First-principles data

compound & space group & functional & result \\
\hline
UC10O2N2H10Cl4 & P-1 & r2SCAN+rVV10 & formation enthalpy -0.61 eV/atom \\
FeP$_2$O$_7$ & P2$_1$/m & r2SCAN+U & crystallographic density D$_x$ 2.71 g/cm³ \\
MnBiBa$_2$S$_5$ & Cmc2$_1$ & r2SCAN+rVV10 & Mn-projected spin moment magnitude from a calculation with spin-orbit coupling 3.47 Bohr magnetons \\
C$_{20}$H$_{20}$F$_6$PS$_{12}$ & P1 & r2SCAN+rVV10 & ε$_2$^inter(0.5 eV) 0.90; ε$_2$^inter(0.75 eV) 1.1; ε$_2$^inter(1 eV) 0.03; ε$_2$^inter(1.25 eV) 1.7; ε$_2$^inter(1.5 eV) 1.4; ε$_2$^inter(2 eV) 0.09 \\
KAcCu2H6 & C2/c & r2SCAN & electric field gradient V$_{zz}$ at Cu 7.57 ×10²¹ V/m²; Cu quadrupolar asymmetry parameter η$_Q$ 0.33; Cu NQCC (absolute value) 40.2 MHz; highest pure quadrupole resonance frequency of copper 20.5 MHz \\
Cs2HgZn2H6 & P-1 & r2SCAN & Zn NQCC (absolute value) 33.6 MHz; highest pure quadrupole resonance frequency of zinc 9.46 MHz \\
Fr4TcO5 & I4 & r2SCAN shifted to the HSE06 gap & zero-frequency electronic refractive index 1.96; ion-clamped dielectric constant 3.86; real part of the complex refractive index at 589 nm 2.25; static electronic birefringence 0.139; Δn(589 nm) 0.437; optical absorption edge at 1 μm⁻¹ (direct transitions only) 2.08 eV \\
CsLaCuO3 & C2/m & r2SCAN+U & computed bandgap 1.72 eV \\
TiPu$_2$Tl$_3$Te$_6$ & C2/m & r2SCAN+rVV10 shifted to the HSE06 gap & index of refraction at 13° to the a-axis for a wavelength of 589 nm 3.01; refractive index n$_b$ at 589 nm 3.33; refractive index at 31° from [001] at a wavelength of 589 nm 3.60 \\
Cu$_4$Ba$_3$Sb$_4$ & C2/m & r2SCAN+rVV10 & d$_{NN}$(Cu–Sb) 2.56 Å; d$_{NN}$(Ba–Cu) 3.34 Å \\
Cr$_4$MnAgS$_8$ & F-43m & r2SCAN & Re(ε) at 633 nm 11; imaginary part of the dielectric constant at a wavelength of 633 nm 4.8 \\
NbFeBa$_2$O$_6$ & P-3m1 & r2SCAN+U & elastic constant C$_{11}$ 250 GPa; elastic constant C$_{12}$ 90.4 GPa; elastic constant C$_{13}$ 83.0 GPa; elastic constant C$_{33}$ 280 GPa; elastic constant C$_{44}$ 61.0 GPa; elastic constant C$_{14}$ -4.5 GPa \\